Simulation summary

- Al3InP4 in P-43m: GFN1-xTB (tight binding) transverse speed of sound in a polycrystal 3.190 km/s, elastic Debye temperature 375.6 K
- cubic PdAu$_{3}$ in Fm$\bar{3}$m, no. 225: EAM (force field) volume 16.6 Å³/atom
- sylvanite (AuAgTe$_{4}$), neutral vacant Ag site (Va$_{\mathrm{Ag}}$), supercell of 24 atoms: GGA-PBEsol mean outward shift of the defect site's first shell of neighbours -0.062 Å, largest shift of a host atom 0.157 Å
- cubic ordered KTa$_{0.5}$Nb$_{0.5}$O$_{3}$ in Fm$\bar{3}$m, no. 225, substitutional Ba on the K site (Ba$_{\mathrm{K}}$), 1-in-8 replacement: PET-OMat-S (machine-learned potential) substitution energy -2.18 eV